SrCaNi (#63) by BEEF-vdW → energy of formation -0.1 eV per atom
KW5ReAsTe7 (P1) by r²SCAN → energy of formation -0.2 eV per atom
Fe$_2$Ga$_2$S$_5$ (#164) by r²SCAN+rVV10 → energy of formation -0.7 eV per atom
Ti$_{27}$CuC$_{26}$ (#225), nonmagnetic calculation by r²SCAN → energy of formation -0.9 eV per atom
Al3TeS2 (Cm) by r²SCAN → energy of formation -0.8 eV per atom
Ca$_{15}$Sc(AsO$_3$)(SeO$_3$)$_{15}$ (#1) by r²SCANh → energy of formation -2.1 eV per atom
monazite-type BiAsO$_4$ by r²SCAN → energy of formation -1.4 eV per atom [expt.: BiAsO4 (phase not stated): formation enthalpy = -795.21 kJ/mol (298.15 K)]
Sn2TeSe (Pmc21) by r²SCAN+rVV10 → energy of formation -0.4 eV per atom